[the study of adsorption in HSE06 (starting from r2SCAN's structures)] Mg₂Mo₂C (P3̄m1, #164), (0001)-oriented surface: adsorption energy of C by HSE06 = 3.65 eV, adsorption energy of O by HSE06 = -1.48 eV, adsorption energy of C less that of O by HSE06 = 5.13 eV
[the study of adsorption in HSE06 (starting from r2SCAN+rVV10's structures)] Ta₂Ga₅Al (P2₁, #4), (100)-oriented surface: adsorption energy of C by HSE06 = 2.88 eV